Formula  Space group  Case  Method  Remark  Result
WSSe  R3m, No. 160  2D sheet, 3-layer  PBE+D3(BJ)  doubtful  E$_{vac}$ − E$_{CBM}$ 3.3 eV
Ag (silver)  -  film, in (0001) orientation,, around 7 angstroms thick, outermost silver swapped out for copper  WC  -  N(E) within ~0.2 eV of E$_{F}$ 0.350 states/eV per atom